Computed values

compound & space group & system & functional & remark & result & lab value \\
\hline
MnSnO$_3$ & R3c, #161 & - & r2SCAN & doubtful: it includes the strain energy of another functional's geometry & formation energy -1.91 eV per atom & - \\
Lu$_4$AlNbO$_{10}$ & Cc, #9 & - & PBE & - & calculated band gap 3.54 eV & - \\
Hf$_2$ZrTi$_2$S$_{10}$ & - & sheet, uniaxial strain ε$_{yy}$ = -1%, y in-plane and ⊥ shortest lattice vector & PBEsol & - & transverse strain in the plane 0.199 % & - \\
NaLiSe$_2$ & P3m1, #156 & P3m1 ordered phase, 25% dissimilar pairs & PBEsol & - & volume 22.0 Å³ per atom & - \\
rock-salt InN & Fm-3m & on the lattice of ScN & revPBE & - & calculated band gap 0.74 eV & unstrained InN (P63mc): band gap = 0.67 eV (direct) \\
B5P3AsSb & R3m & - & PET-OMAD-S (machine-learned potential) & - & shear modulus (Hill average) 104.6 GPa; Young's modulus (Hill average) 251.8 GPa; Poisson's ratio (Hill average) 0.203; Vickers hardness (empirical estimate) 15.80 GPa; longitudinal speed of sound in a polycrystal 8.045 km/s; transverse speed of sound in a polycrystal 4.910 km/s & - \\
VC & P-6m2 & +2% biaxial strain in the (0001) plane, other dimensions held & WC & - & lowest optical phonon at the zone centre (negative if imaginary) 480.5 cm⁻¹ & - \\
Li$_2$TaNbO$_6$ & R3, #146 & at 6 GPa & PBEsol & - & change in volume -4.307 % & - \\